initially unmodified, bare monoclinic WO₃(001) in which 1.8 O per square nanometre have each given way to 2 Cl, cell area 1.08 nm² / r2SCAN+rVV10 (remark: from a provisional projection) / mean Cl-W ICOHP (added Cl bonded to 1 W): -5.02 eV / mean Cl-W bond order ICOBI (added Cl bonded to 1 W): 0.85